| Compound | System | Theory | Remark | Average angle between the molecular tails and the surface normal [degrees] |
|---|---|---|---|---|
| bare m-ZrO2(-111) surface | ordered monolayer of the thiol C11H24OS (R-SH → RS* + H*, R = 11-hydroxyundecyl, H* on a surface anion), 4.51 molecules per nm², 2 per cell | rev-vdW-DF2 | this kind of calculation missed its lab check; such tilts were far too large; protons moved, so the layer isn't quite the equation's product | 41.5 |